Calculated properties

| compound | space group | theory | result |
|---|---|---|---|
| Na2Sn3I8 | C2/m | r²SCAN+rVV10 | average net Bader charge per Na atom 0.86 e; average net Bader charge per Sn atom 0.98 e; average net Bader charge per I atom -0.59 e |
| Ag1 As2 Ba1 | Cmcm | r²SCAN+rVV10 | average net Bader charge per Ba atom 1.33 e; average net Bader charge per Ag atom -0.06 e; average net Bader charge per As atom -0.63 e |
| Rh2 Sc1 | Fd-3m | r2SCAN | rigidity modulus 81.1 GPa; modulus of elasticity in tension 213 GPa; ν 0.31; calculated density 8.58 g/cm3; incompressibility K 189 GPa; universal anisotropy factor AU 0.38 |
| As2 Po4 Sn1 | R-3m | r²SCAN+rVV10 | nearest-neighbour bond length d(As–Po) 2.94 angstrom; nearest-neighbour bond length d(Sn–Po) 3.18 angstrom |
| BaGaAl | C2 | r2SCAN | mean interband ε″ (800–2500 nm) 16 |
| N4 Pu1 Zr2 | Cmcm | HSE06 | computed band gap Eg 0.00 eV |
| Ag2 In1 Y2 | P4/mbm | r2SCAN | ΔHf -0.44 eV/atom |
| Bi2 Cl1 In1 Se4 | C2/m | r²SCAN+rVV10 | elastic modulus c46 0.1 GPa |
| Ag1 Li1 Mg2 | Fm-3m | r2SCAN | silver 4d occupation number per atom 9.9; centroid of the occupied Ag 4d PDOS (EF = 0) -5.25 eV |
| C7H8N2O | P21 | r²SCAN+rVV10 | m*h,b 2.4 m0; hole eff. mass (a direction) 2.5 m0 |
| At6 Ce1 Na1 Rb2 | Fm-3m | r²SCAN+rVV10 | electric field gradient Vzz at Rb 0.00 ×10²¹ V/m²; electric field gradient Vzz at Na 0.00 ×10²¹ V/m²; electric field gradient Vzz at Ce 0.00 ×10²¹ V/m²; electric field gradient Vzz at At 16.7 ×10²¹ V/m²; EFG asymmetry (At) 0.00 |
| ordered Ba0.5Sr1.5In | Pmc21 | r2SCAN | N_5d(EF) of Ba in states/(eV·Ba atom) 0.38; N_4d(EF) of Sr in states/(eV·Sr atom) 0.33; N_5s(EF) of In in states/(eV·In atom) 0.010; N_5p(EF) of In in states/(eV·In atom) 0.91 |